According to DFT (r2SCAN), ZrTa<sub>2</sub>Pd<sub>9</sub> (I4/mmm, tetragonal) has a worst-axis ρ<sub>0λ</sub> of 36.8 ×10⁻¹⁶ Ω m². At the DFT (r2SCAN) level, Zr<sub>6</sub>Cu<sub>5</sub>Zn (Immm, orthorhombic) shows a worst-axis ρ<sub>0λ</sub> of 18.4 ×10⁻¹⁶ Ω m² and a spin polarization of the current of -44 %. According to DFT (r2SCAN), SrAuAs<sub>2</sub> (Cmcm, orthorhombic) has a worst-axis ρ<sub>0λ</sub> of 75.3 ×10⁻¹⁶ Ω m². According to DFT (r2SCAN), TmIr<sub>3</sub>B<sub>2</sub> (P6/mmm, hexagonal) has a worst-axis ρ<sub>0λ</sub> of 25.7 ×10⁻¹⁶ Ω m².